With r²SCAN+rVV10, we obtain for glassy SiCaOxNy (Si:Ca = 93:7, O:N = 82:18) (remark: a learned potential made the glass) a density of 2.44 g/cm³. With r²SCAN with HSE06's shift, we obtain for glassy SiAlOxNy (Si:Al = 88:12, O:N = 15:85) (remark: a learned potential made the glass) a theoretical Tauc gap of 4.803 eV and a refractive index at 633 nm of 1.977. Calculations on an interstitial H atom (H_i) in glassy Y–O (40 at.% Y and 60 at.% O) (site-averaged, EF at the VBM, chemical potential referenced to molecular H2) with DFT-HSE06 (remark: this method failed its lab check; a learned potential made the glass) yield a formation energy (charge +1) of -3.22 eV, a formation energy (charge 0) of 1.50 eV and a formation energy (charge -1) of 3.73 eV. Calculations on Hf vacancy in amorphous HfO2 (mean over sites) with DFT-HSE06 (remark: this method missed its lab check; a learned potential made the glass; only 2 of 6 sites gave a value) yield a vertical level above valence band (charge -4 to -3) of 0.58 eV and a vertical level below conduction band (charge -4 to -3) of 4.95 eV. With r²SCAN+rVV10, we obtain for glassy Hf0.5Si0.45Ta0.05O2.025 (remark: a learned potential made the glass) a Cahill-Pohl minimum thermal conductivity at 300 K of 0.87 W/(m K), a Cahill-Pohl minimum thermal conductivity at high temperature of 0.96 W/(m K), a longitudinal speed of sound of 4.56 km/s and a transverse speed of sound of 2.57 km/s. Calculations on glassy In0.73Sn0.27O1.64 with r²SCAN+rVV10 (remark: a learned potential made the glass) yield a Cahill-Pohl minimum thermal conductivity at 300 K of 0.90 W/(m K), a Cahill-Pohl minimum thermal conductivity at high temperature of 1.0 W/(m K), a longitudinal speed of sound of 5.02 km/s and a transverse speed of sound of 2.48 km/s. Calculations on amorphous Sb26Ge18Se56 with r²SCAN+rVV10 (remark: a learned potential made the glass; this method failed its lab check; its conductivities tend to be low) yield a Allen-Feldman thermal conductivity (600 K) of 0.158 W/(m K). Calculations on melt-quenched amorphous Fe0.68Nb0.16B0.16 with DFT-r2SCAN (remark: a learned potential made the glass) yield a harmonic heat capacity (500 K) of 0.434 J/(g K) and a harmonic heat capacity (600 K) of 0.441 J/(g K). With r²SCAN+rVV10, we obtain for glassy Sn0.28Ga0.27In0.27Zn0.18O1.55 (remark: a learned potential made the glass; this method failed its lab check; its conductivities tend to be low) a Allen-Feldman thermal conductivity (100 K) of 0.437 W/(m K), a Allen-Feldman thermal conductivity (150 K) of 0.576 W/(m K), a Allen-Feldman thermal conductivity (200 K) of 0.671 W/(m K), a Allen-Feldman thermal conductivity (250 K) of 0.738 W/(m K), a Allen-Feldman thermal conductivity (400 K) of 0.841 W/(m K) and a Allen-Feldman thermal conductivity (500 K) of 0.872 W/(m K). Calculations on glassy Al0.95La0.05O1.5 with r²SCAN+rVV10 (remark: a learned potential made the glass; this method failed its lab check; its conductivities tend to be low) yield a Allen-Feldman thermal conductivity (600 K) of 1.74 W/(m K). With r²SCAN with HSE06's shift, we obtain for glassy Si0.39La0.31Zr0.3O1.845 (remark: a learned potential made the glass) a theoretical Tauc gap of 5.579 eV and a refractive index at 633 nm of 1.887. With r²SCAN+rVV10, we obtain for glassy Si0.91O0.09 (density 2.335 g/cm³) (remark: a learned potential made the glass; this method failed its lab check; its conductivities tend to be low) a Allen-Feldman thermal conductivity at 300 K of 0.752 W/(m K) and a thermal diffusivity at 300 K of 0.442 mm²/s.